Simulation summary

crystal & symmetry & case & functional & remark & result & experiment \\
\hline
NaLiO & P4/nmm & - & r2SCAN meta-GGA & - & average volume per atom 10 A^3/atom & - \\
MAX-phase chromium aluminum carbide & - & - & r2SCAN meta-GGA & - & formation energy from the elements -0.1 eV per atom & - \\
HfGe7O16 & P2 & - & r2SCAN meta-GGA & - & volumetric mass density 4.17 g/cm^3; ΔE vs. competing phases 128 meV/atom; cohesion energy 5.23 eV per atom & - \\
Nb$_3$Pd$_2$Se$_2$S$_4$ & R3m, rhombohedral & - & r2SCAN meta-GGA & - & average volume per atom 18 A^3/atom & - \\
Hg3Ti6N4 & P63/mmc & (0001) surface & r2SCAN meta-GGA & - & surface energy per unit area 0.8 J/m2 & - \\
Pd$_9$Au$_2$Hg$_2$InSb$_2$ & P4mm, tetragonal & - & r2SCAN meta-GGA & - & shear modulus of elasticity 24 GPa; elastic modulus (E) 68 GPa & - \\
Fe$_4$(SeO$_3$)$_3$(SeO$_4$)$_3$ & P$\bar{1}$, triclinic & - & r²SCAN+U & - & volumetric mass density 3.35 g/cm^3; ΔE vs. competing phases 33 meV/atom & - \\
Yb$_2$Mo$_3$O$_{12}$ & P$\bar{4}$2$_1$m, tetragonal & - & r2SCAN meta-GGA & - & average volume per atom 16 A^3/atom & - \\
bixbyite indium oxide(111) & Ia$\bar{3}$, cubic & slab: large & the study of adsorption in HSE06+D4 (starting from r²SCAN's structures) & - & E$_{ads}$ of NH$_3$ (HSE06+D4) -1.02 eV & - \\
Lu$_3$Mg$_2$GaGe$_2$O$_{12}$ & I4$_1$/acd, tetragonal & - & r2SCAN meta-GGA & - & shear modulus of elasticity 87 GPa; elastic modulus (E) 221 GPa & - \\
Cs$_2$In$_6$Ge$_3$Te$_{14}$ & P$\bar{3}$m1, trigonal & - & r²SCAN+rVV10 & - & shear modulus of elasticity 10 GPa; elastic modulus (E) 25 GPa & - \\
Ta$_{10}$Ge$_6$Si(10$\bar{1}$2) & P$\bar{3}$1m, trigonal & - & r2SCAN meta-GGA & - & work function 4.0 eV & - \\
Tl$_3$BaSr$_8$Nb$_{12}$O$_{39}$N & Pm, monoclinic & spin polarisation off & r²SCANh & - & volumetric mass density 5.76 g/cm^3 & - \\
KNa$_2$NbS$_4$(101) & P$\bar{4}$2$_1$c, tetragonal & against: InP & HSE06, as a correction to r²SCAN+rVV10 & about 1.8 eV more on a face of like energy & HSE06 ionisation potential (IP) 4.85 eV; electron affinity χ calculated with HSE06 1.92 eV & - \\
Sr$_2$Nb$_2$O$_7$ (strontium pyroniobate) & P2$_1$, monoclinic & - & HSE06 hybrid DFT & - & calculated minimum vertical gap between the valence and conduction bands 4.30 eV & Sr2Nb2O7 (layered perovskite, Cmc21): band gap 4.0 eV \\
GdAg8Hg15BeB7Se32 & P2 & - & r²SCAN+rVV10 & - & formation energy from the elements -0.2 eV per atom & - \\
PaFeSn & F$\bar{4}$3m, cubic & - & r2SCAN meta-GGA & - & net spin moment 0.3 μB per atom & - \\
AlCrO$_3$ & R$\bar{3}$, rhombohedral & - & HSE06 hybrid DFT & - & calculated electronic band gap 5.3 eV & - \\
V2O5 & Pnnm & - & r2SCAN meta-GGA & - & K$_0$ 47 GPa & V2O5 (Pmmn): bulk modulus 50 GPa \\
Pb2UO5 & C2/c & - & HSE06+D3 & - & net spin moment 0.0 μB per atom & - \\
Zr$_{10}$Te$_{11}$ & R3m, rhombohedral & - & r2SCAN meta-GGA & - & volumetric mass density 7.23 g/cm^3; ΔE vs. competing phases 32 meV/atom; cohesion energy 4.92 eV per atom; N(E$_F$) 0.35 per eV per atom & - \\
Li$_4$Ca$_3$Si$_2$N$_6$ & C2/m, monoclinic & - & r²SCAN+rVV10 & - & volumetric mass density 2.90 g/cm^3; ΔE vs. competing phases -31 meV/atom; cohesion energy 4.64 eV per atom & - \\
YCo$_3$O$_6$ & C2/m, monoclinic & - & r2SCAN meta-GGA & - & K$_0$ 171 GPa & - \\
ThTaMoO$_6$ & Pc, monoclinic & - & r²SCAN+U+rVV10 & - & volumetric mass density 8.17 g/cm^3 & - \\
NbVO$_5$ & P2$_1$/m, monoclinic & - & HSE06 hybrid DFT & - & calculated electronic band gap 3.3 eV & - \\
Zn$_3$Ga$_8$O$_3$N$_8$HF(010) & Pmn2$_1$, orthorhombic & - & HSE06, as a correction to r²SCAN+rVV10 & the crystal distorts in a learned potential & HSE06 ionisation potential (IP) 7.36 eV; EA (HSE06, most stable surface) 4.95 eV & - \\
HfTi$_2$C$_3$(10$\bar{1}$2) & P$\bar{3}$m1, trigonal & - & r2SCAN meta-GGA & on (10−12), N next to Hf, H to C & dissociative chemisorption energy of NH$_3$ with fragments on neighbouring sites at the r²SCAN level -0.59 eV & - \\
TiVO$_4$ & C2/m, monoclinic & - & r²SCAN+U & - & volumetric mass density 4.42 g/cm^3; ΔE vs. competing phases 24 meV/atom & - \\
Rb2Ba2HfNb2O10 & Cmcm & (001) surface & r2SCAN meta-GGA & - & ionization energy 3.8 eV & - \\
Y$_2$Pd$_3$H$_9$ & P6/mmm, hexagonal & - & r2SCAN meta-GGA & - & net spin moment 0.0 μB per atom & - \\
La$_2$BeO$_4$ & Pnma, orthorhombic & - & HSE06 hybrid DFT & - & calculated electronic band gap 4.4 eV & - \\
CaLu$_2$HfSe$_6$ & C2, monoclinic & - & HSE06 hybrid DFT & - & calculated electronic band gap 1.8 eV & - \\